Simulation summary

Crystal & Case & Functional & Remark & non-dissociative adsorption energy (negative if bound) [eV] \\
\hline
non-crystalline Si3N4 with 4.3 surface NH2 and 4.3 surface NH per square nanometer & tricarbonyl(trimethylenemethane)ruthenium adsorbed on a full inhibitor layer of butanal (bound by butanal → C4H8O*; 0.9 per nm²), 1.16 nm² supercell & optB88-vdW//r²SCAN+rVV10 & not checked against measurements; one patch of a glass that a learned potential made; the slab has a lower form & -0.91 \\
bare W(110) & methoxo(methyl)bis(methylcyclopentadienyl)hafnium adsorbed on a full inhibitor layer of aniline (bound by aniline → C6H6N* + ½ H2; 2.0 per nm²), less one molecule per cell,, 1.48 nm² cell & r²SCAN+rVV10 & not checked against measurements & -1.95 \\